DFT results

Within PET-OMat-S (machine-learned potential), Al4Cu2AgIr (P3m1, No. 156) is found to have an isotropic shear modulus μ (Hill approximation) of 45.74 GPa, a Young's modulus (Voigt–Reuss–Hill average) of 121.8 GPa, a c11 of 201.5 GPa, a c12 of 98.59 GPa, a c13 of 71.24 GPa and a c33 of 202.4 GPa.